Ta$_{2}$MnAl$_{3}$ (space group P6$_{3}$/mmc) by DFT (r2SCAN) → Ta 5d orbital occupancy per atom 4.1, E$_{F}$-referenced center of mass of the occupied Ta 5d partial DOS -2.09 eV, Mn 3d orbital occupancy per atom 5.8, E$_{F}$-referenced center of mass of the occupied Mn 3d partial DOS -2.52 eV, Al 3p orbital occupancy per atom 2.4, E$_{F}$-referenced center of mass of the occupied Al 3p partial DOS -3.94 eV
Ba2MnTe3 (space group Cmcm) by r2SCAN+rVV10 (remark: elastically unstable) → crystallographic density D$_{x}$ 5.15 g/cm3